Calculated properties

Task: estimate the r2SCAN molecular dynamics result for the recoil ejection of GaCl from the surface of bare GaAs(110) + 3.0 Cl/nm² (kick along the outward normal to the group GaCl as a whole with ligands that it shared with its neighbours, which has 3 Ga-As and 1 Cl-Ga bonds to the surface and whose Ga lies 1.91 Å below the highest atom, 1.35 nm² cell at 0 K, one trajectory after a recoil of 5.882 eV).
Answer: rise of the GaCl (at 16.54 fs) 0.530 Å, rise of the GaCl (at 35.43 fs) 1.04 Å, rise of the GaCl (at 59.98 fs) 1.57 Å, rise of the GaCl (at 88.41 fs) 2.05 Å, rise of the GaCl (at 125.55 fs) 2.53 Å and rise of the GaCl (at 172.67 fs) 3.01 Å